First-principles data

1. isolated slab with 8 metal-atom layers built from bulk P21/c HfO2 in the (-101) orientation, pristine surfaces, 2D lattice optimized, areas of the initial as-cut cell: r²SCAN+rVV10 (remark: not checked against measurements) surface energy γ (mean of both faces) 1.77 J/m², energy difference E − Em (m: bulk monoclinic P21/c phase) 478.5 meV per cation, magnitude of the vacuum-level offset between the two faces 0.00 eV
2. isolated slab with 6 metal-atom layers built from bulk P21/c ZrO2 in the (001) orientation, NH3 uptake: 2 per 27 Å² per face: LDA on r²SCAN+rVV10 geometries (remark: not checked against measurements) surface energy γ (mean of both faces, relative to the crystal and free NH3 at 0 K) 0.04 J/m², excess energy over the bulk monoclinic (P21/c) polymorph and free NH3 molecules at 0 K 12.6 meV per cation, average adsorption energy E_ads per NH3 molecule, referenced to the clean slab (negative if favourable) -1.503 eV